DFT results

[r2SCAN] VN (P-6m2), H migration by the interstitial mechanism, at the highest saddle for diffusion along [001], H next to 1 N: nearest H–N separation = 1.10 Å, H offset from the nearest ideal N position = 1.10 Å, jump length of H = 2.64 Å
[r2SCAN] MoN (Pnma), interstitial H, another low site, H next to 1 N, 1.08 Å from the nearest ideal N site: nearest H–N separation = 1.06 Å
[r2SCAN] AlTiN₂ (I4₁/amd), H bound to the Al vacancy, H coordinated to 1 N, one Ti atom shifted from its own site onto the Al sublattice: nearest H–N separation = 1.03 Å, H offset from the closest perfect-lattice Ti position (a vacancy) = 1.00 Å